r2SCAN+rVV10 gives Rb2Zn3GeP4 (C222) a density of 4.16 g/cm³, an energy above competing phases of 34 meV/atom and a cohesive energy of 2.90 eV/atom.
DFT-r2SCAN predicts that AuCs$_3$ (C2/m, no. 12) has an energy of formation of -0.18 eV/atom.